{"compound": "Er4O4S3", "space_group": "Amm2", "method": "r²SCAN", "E_form [eV/atom]": -3.22}
{"compound": "monoclinic LaRa3O4", "space_group": "C2/m, no. 12", "method": "GGA-PBEsol", "E_form [eV/atom]": -2.51}
{"compound": "tetragonal CoCaN", "space_group": "P42/mmc, no. 131", "method": "r²SCAN", "E_form [eV/atom]": -0.71}
{"compound": "monoclinic Cd2Cu2Ba2S5", "space_group": "C2/m, no. 12", "method": "r²SCAN", "E_form [eV/atom]": -1.25}
{"compound": "tetragonal Ni4LaAs2", "space_group": "P42/mnm, no. 136", "method": "r²SCAN", "E_form [eV/atom]": -0.58}
{"compound": "monoclinic Fe12Sc12B48F", "space_group": "P2/m, no. 10", "system": "ISPIN = 1", "method": "r²SCAN", "E_form [eV/atom]": -0.61}
{"compound": "trigonal PdK2C2", "space_group": "P-3m1, no. 164", "method": "r²SCAN", "E_form [eV/atom]": -0.07}
{"compound": "trigonal HfZn8Ge7Te8O48", "space_group": "P312, no. 149", "method": "r2SCANh", "E_form [eV/atom]": -1.50}
{"compound": "YHfF7", "space_group": "P21", "method": "r²SCAN", "E_form [eV/atom]": -4.25}
{"compound": "Nd10In3Te3", "space_group": "P-62m", "method": "r2SCAN+rVV10", "E_form [eV/atom]": -0.91}
{"compound": "tetragonal ordered Cd0.75Zn0.25S", "space_group": "I-42m, no. 121", "method": "HSE", "E_form [eV/atom]": -0.82}
{"compound": "Dy5Ru2Te2", "space_group": "Cmce", "method": "r2SCAN+rVV10", "E_form [eV/atom]": -0.91}